First-principles data

Crystal & Space group & Case & Theory & Remark & Result \\
\hline
[PdCl(H₂O)₃]+ in aqueous media & - & sq. planar, 2S + 1 = 1 & ωB97M-V/SMD//B3LYP-D4 with no outer waters & - & E(HOMO) -10.220 eV; LUMO level (possibly a diffuse orbital) -1.029 eV; continuum solvation energy -349.1 kJ/mol; dipole moment about the center of mass 10.91 D \\
hydroxylated monoclinic ZrO2(-111), with 4.5 bridging OH per nm² & - & reaction [C2H5O]* + HfCl4 → Cl* + [C2H5O]HfCl3* at a full inhibitor layer of ethanol (bound by EtOH + OH* → C2H5O* + H2O; 4.5 per nm²), 1.33 nm² cell, gas at 10 Pa & transition-state theory on rev-vdW-DF2//r2SCAN+rVV10 & not checked against measurements; from a constrained structure, not a true saddle; in the adsorbed product the ligand only bridges to the surface; other bonds change too; with estimated vibrations & log10 k_r (reverse reaction, k_r in s⁻¹) at 250 °C -5.1 \\
a-Al₂O₃/ZnO(112̄0) & - & O atom (bonded to 4 Zn at 1.97 to 1.98 Å; 5.6 Å into the ZnO from the interface) in a stack & r2SCAN ΔSCF on HSE06 geometries & atoms' shifts narrowly missed their lab check; one small model of the interface & O 1s core-electron binding energy shift (ΔCEBE), with the ZnO interior average set to zero -0.01 eV \\
H adatom on Ir(111) precovered with 23.3 B atoms per nm² & - & surface cell area 1.03 nm² & optB88-vdW//rev-vdW-DF2 & the same calculation in rev-vdW-DF2 missed its lab check on clean surfaces; the search may have missed a lower arrangement of the layer & formation energy relative to H₂(g) -0.82 eV; adsorption energy difference from the bare surface (positive if weaker) -0.35 eV \\
the gas-phase reaction Hf(OMe)4 + HF → HfF(OMe)3 + MeOH & - & - & transition-state theory on r2SCAN-D4//PBE0-D3(BJ) & not checked against measurements; the saddle lies below the separated products; the reactants first form a complex; the barrier from the reactants' complex may be much higher; at the collision or kT/h limit & log10 of the pseudo-first-order rate constant in s⁻¹ at 100 Pa of co-reactant and 300 °C 6.9; log10 of the pseudo-first-order rate constant in s⁻¹ at 100 Pa of co-reactant and 400 °C 6.9 \\
Pt2Al & Pmma & r2SCAN structure, axes b < c < a & r2SCAN + Boltzmann transport with a constant mean free path & not checked against measurements & orbital MR (B ⊥ I, Bλ = 100 T nm, three-axis average) 3.2 %; orbital MR (B ⊥ I, Bλ = 1000 T nm, three-axis average) 98 %; orbital Δρ_∥/ρ_0 averaged over three axes at Bℓ = 100 T·nm 1.1 %; orbital Δρ_∥/ρ_0 averaged over three axes at Bℓ = 1000 T·nm 16 % \\
the reaction BHBr2* → BHBr* + Br* on Mo(321) & - & - & RPBE//rev-vdW-DF2 & - & forward barrier E_a,fwd, referenced to the adsorbed reactant 0.03 eV; transition-state energy relative to the gas-phase reactant -1.81 eV \\
amorphous HfO2 between Ti3AlC(001) electrodes & - & Al atom (bonded to 1 O at 1.85 Å and 7 Ti at 2.85 to 3.22 Å; in the electrode's outer plane) in a stack & r2SCAN ΔSCF & atoms' shifts narrowly missed their lab check; one small model of the interface; the stack's own moments are left out; the frozen core made Al's shifts 12% off in test molecules & ΔE_B(Al 2p) relative to the mean line inside the electrode 0.73 eV \\
reaction SiCl₃CH₂CHCH₂(a) → SiCl₂CH₂CHCH₂(a) + Cl(a) on δ-Ni₂Si(100), Ni termination, b < a < c axis convention & - & - & r2SCAN+rVV10//rev-vdW-DF2 & the same calculation in rev-vdW-DF2 missed its lab check & forward barrier E_a,fwd, referenced to the adsorbed reactant 0.41 eV; transition-state energy relative to the gas-phase reactant -1.61 eV \\
diamond cubic Si & Fd-3m & interstitial F, charge -1, no free-carrier scattering, 1e20 defects/cm³ & PBEsol (partly with r2SCAN force constants) + T-matrix and Boltzmann transport & the same calculation in r2SCAN missed its lab check on dopants that give free carriers & mean defect-induced phonon scattering rate at 1 THz 0.056 ns⁻¹; mean defect-induced phonon scattering rate at 1.5 THz 0.37 ns⁻¹; mean defect-induced phonon scattering rate at 2 THz 2.1 ns⁻¹; mean defect-induced phonon scattering rate at 3 THz 63 ns⁻¹; mean defect-induced phonon scattering rate at 4 THz 74 ns⁻¹; mean defect-induced phonon scattering rate at 6 THz 120 ns⁻¹ \\
dissociative ionization of gas-phase GeH₂(NH₂) by electron impact to give GeH(NH₂)⁺ + H + 2e⁻ & - & - & PBE0-D3(BJ)//ωB97X-D3(BJ) & not checked against measurements & 0 K thermochemical threshold energy 10.35 eV \\
P substituting for Co at the coincidence interface of Si-terminated CoSi2(111) with two sheets of graphene & - & substituting for Co 2.4 Å from the interface plane, one solute atom per 1.10 nm², matched at 3:7 surface cells, rotated by 10.9°, graphene strained by 0.1% and 0.1% & r2SCAN+rVV10 & not checked against measurements; an idealized interface, with no sites tried inside the graphene & ΔE_seg from a substitutional site in bulk CoSi₂ (negative = attractive) -1.39 eV \\
reaction Ru(CH3C(CH)CHC(CH2)CH3)(EtCp)* → Ru(EtCp)* + CH3C(CH)CHC(CH2)CH3* on Ru(0001) & - & - & harmonic transition-state theory on r2SCAN+rVV10//rev-vdW-DF2 & the same calculation in rev-vdW-DF2 missed its lab check on barriers; the barrier may be far too high, as the path may not begin at the reactant's lowest pose & log10(k_f/s⁻¹) at 200 °C 9.7; log10(k_f/s⁻¹) at 300 °C 10.2; log10(k_f/s⁻¹) at 400 °C 10.6; log10 of the reverse rate constant in s⁻¹ at 300 °C, per site at unit coverages 6.3 \\
surface-bound SiBr₃CH₃ on silicon-terminated NbSi₂(101̄2) & - & - & RPBE//rev-vdW-DF2 & the same calculation in rev-vdW-DF2 missed its lab check & adsorption energy E_ads (negative = bound) 0.37 eV; ΔE_f [CH₄(g)/SiH₄(g)/HBr(g)/H₂(g) reference] -1.49 eV \\
atomic Br adsorbed on TiN(111), with a full layer of NH in the places of the next N & - & coverage 1.08 per nm² & r2SCAN+rVV10 & not checked against measurements; an idealized termination & adsorption energy (negative if bound) -2.70 eV; adsorption energy using one-half the total energy of free Br₂ as the zero -1.53 eV \\
4H-polytype SiC, (0001) surface with bilayer steps, remaining dangling bonds terminated by H & - & reaction N2(g) → N2* (addition to dangling bonds; one N atom bonds to each site) at an atom of a step's edge and a top atom bonded to it (bare C and bare Si), 2.62 nm² surface cell & HSE06-D3(BJ)//r2SCAN+rVV10 & not checked against measurements & adsorption energy before reaction (negative if bound) -0.26 eV; ΔE_rxn from the separated reactants to the product 0.83 eV \\
amorphous multicomponent oxide with In, Ga and Zn cations in a mole ratio of 3:1:2 & - & Ga atom (neighbours O at 1.83, 1.85 and 1.86 Å; H at 1.60 Å; nearest metal Ga at 3.10 Å; 1.6 Å from the defect) at an O vacancy holding one H (charge +1; as H on metal; the missing O was bonded to 2 In and 1 Ga; nearest metals Ga at 1.8 Å, In at 2.2 Å, In at 2.4 Å, Ga at 3.4 Å and Zn at 3.5 Å) & r2SCAN & such values missed their lab check; a learned potential made the glass & nuclear quadrupole coupling constant C_Q of ⁷¹Ga 7.6 MHz; quadrupolar asymmetry parameter η_Q 0.57 \\
glassy Si₄O₅N₂ & - & reaction Si-N + H2O → Si-OH + H-N of one molecule with one Si-N bond, at one 1.75 Å bond picked for a low transition state, with the attacked Si bonded to 2 O and 2 N, and the leaving N to 3 Si at angles of 115° and 129° to the bond, with the molecule beside it, before it reacts & r2SCAN+rVV10 & a learned potential made the glass & d(Si–N) between the attacked and leaving atoms 1.79 angstrom; separation between the Si under attack and the incoming molecule's O 2.05 angstrom; separation of the migrating hydrogen from the molecule-derived oxygen 0.97 angstrom; internuclear distance r from the migrating H to the leaving-group N 2.39 angstrom \\
underdense amorphous InGaZnO₄ of density 5.53 g/cm³ & - & O atom (bonded to 2 In and 1 Zn; 3.58 Å from the defect) at interstitial H (charge -1; as a hydroxyl; nearest metals In at 2.6 Å, Ga at 2.6 Å, Ga at 3.1 Å, In at 3.3 Å and Ga at 3.4 Å) & r2SCAN & such values missed their lab check; a learned potential made the glass; metals trap two of the electrons, and in HSE06 such forms are almost never as stable as charge +1 & nuclear quadrupole coupling constant C_Q of ¹⁷O 5.15 MHz; quadrupolar asymmetry parameter η_Q 0.41 \\
monoclinic hafnium(IV) oxide & P2₁/c, #14 & interstitial Ru atom (Ruᵢ), μ_tot(q = 0) = 0 μB, μ_tot(q = -1) = 1 μB, q = -1 in a metastable atomic configuration & r2SCAN & one charge is never the lowest (negative U); this method missed its lab check & acceptor ionization energy (1−/0) 4.56 eV; (1−/0) thermodynamic transition level below the conduction band edge 0.02 eV \\
gas-phase reaction GaCl2(NHMe) → GaCl2 + NHMe & - & - & a collision-limit estimate on r2SCAN-D4//PBE0-D3(BJ) & not checked against measurements & upper bound on log10(k∞/s⁻¹) at 200 °C -15.0; upper bound on log10(k∞/s⁻¹) at 300 °C -9.1; upper bound on log10(k∞/s⁻¹) at 400 °C -4.9 \\
hydroxylated α-cristobalite SiO₂(101) with 4.9 single silanols per nm² & - & etch step (*NH)(*O)2SiF + HCl(g) → (*O)2SiClF···*NH2 (HCl adding across the Si-N back bond; NH in place of one of the site's O neighbours), 1.63 nm² surface cell & ωB97M-V//r2SCAN+rVV10 with a CCSD(T) cluster correction & r2SCAN+rVV10 missed its lab check on barriers & activation barrier relative to the adsorbed state 0.85 eV; energy of the transition state relative to the isolated reactants 0.55 eV; E_b,rev 0.11 eV \\
reaction Zr(CH3)(Cp)* → Zr(Cp)* + CH3* on Si-terminated ZrSi2(021) (axes c < a < b) & - & - & rev-vdW-DF2 & this method puts whole depositions too far uphill & reaction energy with each species adsorbed separately -1.12 eV \\
unsupported 8-cation-layer (011) slab cleaved from ferroelectric o-Hf₀.₅Zr₀.₅O₂ (Pca21) & - & P ∥ c, alternating Hf/Zr planes, 1×2 cell, 1 OH⁻ (+ face) and 1 H⁺ (− face) adsorbed per 75 Å² & one-shot HSE06 on r2SCAN+rVV10 orbitals and geometries & not checked against measurements & energy of the parent bulk crystal relative to the bulk monoclinic (P21/c) phase 66.1 meV per cation \\